ZnO (P63mc) with Mn on 2.78% of the Zn sites (1.2×10²¹ cm⁻³), periodic array of neutral dopants, at the undoped r2SCAN lattice, no spin-orbit coupling; HSE06 on r2SCAN geometries (remark: not checked against measurements; the valence band edge is ill-defined); average energy of the majority-spin Mn d-derived valence-band level, referenced to the valence band maximum: -0.23 eV; bottom of the majority-spin Mn d level in the valence band (above the valence band edge): -0.27 eV; upper edge of the Mn d states within the valence band in the majority-spin channel, referred to the VBM: -0.15 eV; fractional occupation of the majority-channel Mn d level in the valence band: 100 %; share on Mn of the majority-spin Mn d level in the valence band: 29 %